Simulation summary

r2SCAN+rVV10 gives ZnInNS (space group Pmn21, orthorhombic) (temperature: 300, grain: 20) a lattice thermal conductivity along the most conductive direction at room temperature (BTE, r2SCAN) of 31.30 W/m-K, an isotropic average of the lattice thermal conductivity tensor at room temperature without isotopic disorder (phonon Boltzmann equation, r2SCAN meta-GGA) of 26.95 W/m-K, a relative weight of four-phonon processes in the scattering of heat-conducting phonons at room temperature (r2SCAN Boltzmann transport) of 10.1 %, a Λ at κ_cum/κ_L = 0.5 (r2SCAN phonon BTE, 300 K) of 217.9 nm, a lattice thermal conductivity κ_a at room temperature from r2SCAN BTE calculations of 31.30 W/m-K and a b-axis lattice thermal conductivity at room temperature from the Boltzmann transport equation with r2SCAN of 22.00 W/m-K.
DFT-r2SCAN predicts that sulvanite Cu3VS4 (space group P-43m, cubic) (temperature: 300) has a lattice thermal conductivity along the most conductive direction at room temperature (BTE, r2SCAN) of 8.72 W/m-K, an isotropic average of the lattice thermal conductivity tensor at room temperature without isotopic disorder (phonon Boltzmann equation, r2SCAN meta-GGA) of 8.81 W/m-K, a relative weight of four-phonon processes in the scattering of heat-conducting phonons at room temperature (r2SCAN Boltzmann transport) of 12.1 %, a Λ at κ_cum/κ_L = 0.5 (r2SCAN phonon BTE, 300 K) of 116.7 nm, a lattice thermal conductivity κ_a at room temperature from r2SCAN BTE calculations of 8.72 W/m-K and a b-axis lattice thermal conductivity at room temperature from the Boltzmann transport equation with r2SCAN of 8.72 W/m-K.
DFT-r2SCAN gives Ti2SiN (space group P63/mmc) (temperature: 300) (remark: without scattering by electrons; metallic, and in good metals electrons carry most of the heat; the lattice part leaves out scattering by electrons, so may be too high) a lattice thermal conductivity along the most conductive direction at room temperature (BTE, r2SCAN) of 25.18 W/m-K, an isotropic average of the lattice thermal conductivity tensor at room temperature without isotopic disorder (phonon Boltzmann equation, r2SCAN meta-GGA) of 22.78 W/m-K, a lattice thermal conductivity κ_a at room temperature from r2SCAN BTE calculations of 20.79 W/m-K, a b-axis lattice thermal conductivity at room temperature from the Boltzmann transport equation with r2SCAN of 20.79 W/m-K and a c-axis lattice thermal conductivity at room temperature from the Boltzmann transport equation with r2SCAN of 25.18 W/m-K.
DFT-r2SCAN gives AcAlO3 (space group Pm-3m, cubic) (temperature: 300) a lattice thermal conductivity along the most conductive direction at room temperature (BTE, r2SCAN) of 15.80 W/m-K, an isotropic average of the lattice thermal conductivity tensor at room temperature without isotopic disorder (phonon Boltzmann equation, r2SCAN meta-GGA) of 15.82 W/m-K, a relative weight of four-phonon processes in the scattering of heat-conducting phonons at room temperature (r2SCAN Boltzmann transport) of 4.9 %, a Λ at κ_cum/κ_L = 0.5 (r2SCAN phonon BTE, 300 K) of 24.7 nm, a lattice thermal conductivity κ_a at room temperature from r2SCAN BTE calculations of 15.80 W/m-K and a b-axis lattice thermal conductivity at room temperature from the Boltzmann transport equation with r2SCAN of 15.80 W/m-K.
DFT-r2SCAN predicts that ordered Mg0.5Zn0.5O (space group R-3m, rhombohedral) (temperature: 300) has a lattice thermal conductivity along the most conductive direction at room temperature (BTE, r2SCAN) of 12.29 W/m-K, an isotropic average of the lattice thermal conductivity tensor at room temperature without isotopic disorder (phonon Boltzmann equation, r2SCAN meta-GGA) of 11.82 W/m-K, a relative weight of four-phonon processes in the scattering of heat-conducting phonons at room temperature (r2SCAN Boltzmann transport) of 11.0 %, a Λ at κ_cum/κ_L = 0.5 (r2SCAN phonon BTE, 300 K) of 16.7 nm, a lattice thermal conductivity κ_a at room temperature from r2SCAN BTE calculations of 12.29 W/m-K and a b-axis lattice thermal conductivity at room temperature from the Boltzmann transport equation with r2SCAN of 12.29 W/m-K.
DFT-r2SCAN gives YAlTeO6 (space group P-31c, trigonal) a lattice thermal conductivity along the most conductive direction at room temperature (BTE, r2SCAN) of 12.63 W/m-K.
r2SCAN+rVV10 gives KSrBi (space group Pnma) (temperature: 300) a lattice thermal conductivity along the most conductive direction at room temperature (BTE, r2SCAN) of 1.17 W/m-K, an isotropic average of the lattice thermal conductivity tensor at room temperature without isotopic disorder (phonon Boltzmann equation, r2SCAN meta-GGA) of 0.96 W/m-K, a relative weight of four-phonon processes in the scattering of heat-conducting phonons at room temperature (r2SCAN Boltzmann transport) of 9.1 %, a Λ at κ_cum/κ_L = 0.5 (r2SCAN phonon BTE, 300 K) of 27.5 nm, a lattice thermal conductivity κ_a at room temperature from r2SCAN BTE calculations of 0.67 W/m-K and a b-axis lattice thermal conductivity at room temperature from the Boltzmann transport equation with r2SCAN of 1.17 W/m-K.
r2SCAN+rVV10 gives Cs2Cd2Te3 (space group C2/c, monoclinic) (temperature: 300) a lattice thermal conductivity along the most conductive direction at room temperature (BTE, r2SCAN) of 0.47 W/m-K, an isotropic average of the lattice thermal conductivity tensor at room temperature without isotopic disorder (phonon Boltzmann equation, r2SCAN meta-GGA) of 0.42 W/m-K, a relative weight of four-phonon processes in the scattering of heat-conducting phonons at room temperature (r2SCAN Boltzmann transport) of 12.0 %, a Λ at κ_cum/κ_L = 0.5 (r2SCAN phonon BTE, 300 K) of 14.4 nm, a lattice thermal conductivity κ_a at room temperature from r2SCAN BTE calculations of 0.35 W/m-K and a b-axis lattice thermal conductivity at room temperature from the Boltzmann transport equation with r2SCAN of 0.47 W/m-K.
DFT-r2SCAN predicts that marcasite-type RuTe2 (space group Pnnm) (temperature: 300) has a lattice thermal conductivity along the most conductive direction at room temperature (BTE, r2SCAN) of 26.30 W/m-K, an isotropic average of the lattice thermal conductivity tensor at room temperature without isotopic disorder (phonon Boltzmann equation, r2SCAN meta-GGA) of 26.79 W/m-K, a relative weight of four-phonon processes in the scattering of heat-conducting phonons at room temperature (r2SCAN Boltzmann transport) of 4.2 %, a Λ at κ_cum/κ_L = 0.5 (r2SCAN phonon BTE, 300 K) of 72.3 nm, a lattice thermal conductivity κ_a at room temperature from r2SCAN BTE calculations of 22.44 W/m-K and a b-axis lattice thermal conductivity at room temperature from the Boltzmann transport equation with r2SCAN of 21.16 W/m-K.
DFT-r2SCAN gives Zn3BeS4 (space group R3m, rhombohedral) a lattice thermal conductivity along the most conductive direction at room temperature (BTE, r2SCAN) of 19.30 W/m-K and a relative increase in r²SCAN κ_lat at room temperature on removing phonon-isotope scattering of 7.0 %.
r2SCAN+rVV10 predicts that Rb3Ag2GaS4 (space group Pna21, orthorhombic) has a lattice thermal conductivity along the most conductive direction at room temperature (BTE, r2SCAN) of 0.50 W/m-K.
DFT-r2SCAN gives RbAuAl2Te4 (space group P1, triclinic) a lattice thermal conductivity along the most conductive direction at room temperature (BTE, r2SCAN) of 0.32 W/m-K.
DFT-r2SCAN predicts that α-germanium nitride (temperature: 300) has a lattice thermal conductivity along the most conductive direction at room temperature (BTE, r2SCAN) of 59.21 W/m-K, an isotropic average of the lattice thermal conductivity tensor at room temperature without isotopic disorder (phonon Boltzmann equation, r2SCAN meta-GGA) of 49.82 W/m-K, a relative weight of four-phonon processes in the scattering of heat-conducting phonons at room temperature (r2SCAN Boltzmann transport) of 2.5 %, a Λ at κ_cum/κ_L = 0.5 (r2SCAN phonon BTE, 300 K) of 349.7 nm, a lattice thermal conductivity κ_a at room temperature from r2SCAN BTE calculations of 39.06 W/m-K and a b-axis lattice thermal conductivity at room temperature from the Boltzmann transport equation with r2SCAN of 39.06 W/m-K.
DFT-r2SCAN gives CaLa2CeN4 (space group C2/m, monoclinic) (temperature: 300) a lattice thermal conductivity along the most conductive direction at room temperature (BTE, r2SCAN) of 2.93 W/m-K, an isotropic average of the lattice thermal conductivity tensor at room temperature without isotopic disorder (phonon Boltzmann equation, r2SCAN meta-GGA) of 2.36 W/m-K, a relative weight of four-phonon processes in the scattering of heat-conducting phonons at room temperature (r2SCAN Boltzmann transport) of 13.2 %, a Λ at κ_cum/κ_L = 0.5 (r2SCAN phonon BTE, 300 K) of 7.0 nm, a lattice thermal conductivity κ_a at room temperature from r2SCAN BTE calculations of 2.15 W/m-K and a b-axis lattice thermal conductivity at room temperature from the Boltzmann transport equation with r2SCAN of 2.93 W/m-K.
Experiment gives ZnS (wurtzite, P63mc) a thermal conductivity of 27 W/(m K) (in the basal plane). DFT-r2SCAN gives 4H-zinc sulfide (temperature: 300) a lattice thermal conductivity along the most conductive direction at room temperature (BTE, r2SCAN) of 31.30 W/m-K, an isotropic average of the lattice thermal conductivity tensor at room temperature without isotopic disorder (phonon Boltzmann equation, r2SCAN meta-GGA) of 33.47 W/m-K, a relative weight of four-phonon processes in the scattering of heat-conducting phonons at room temperature (r2SCAN Boltzmann transport) of 17.9 %, a Λ at κ_cum/κ_L = 0.5 (r2SCAN phonon BTE, 300 K) of 326.5 nm, a lattice thermal conductivity κ_a at room temperature from r2SCAN BTE calculations of 31.30 W/m-K and a b-axis lattice thermal conductivity at room temperature from the Boltzmann transport equation with r2SCAN of 31.30 W/m-K.
DFT-r2SCAN gives Zn15In2P12 (space group C2/c, monoclinic) (temperature: 300) a lattice thermal conductivity along the most conductive direction at room temperature (BTE, r2SCAN) of 0.76 W/m-K, an isotropic average of the lattice thermal conductivity tensor at room temperature without isotopic disorder (phonon Boltzmann equation, r2SCAN meta-GGA) of 0.67 W/m-K, a relative weight of four-phonon processes in the scattering of heat-conducting phonons at room temperature (r2SCAN Boltzmann transport) of 31.1 %, a Λ at κ_cum/κ_L = 0.5 (r2SCAN phonon BTE, 300 K) of 1.1 nm, a lattice thermal conductivity κ_a at room temperature from r2SCAN BTE calculations of 0.75 W/m-K and a b-axis lattice thermal conductivity at room temperature from the Boltzmann transport equation with r2SCAN of 0.76 W/m-K.